First-principles data

| compound | space group | theory | calculated layer band gap [eV] |
|---|---|---|---|
| monoclinic PdGeTe₄ | P2/m | r2SCAN+rVV10 | 0.00 |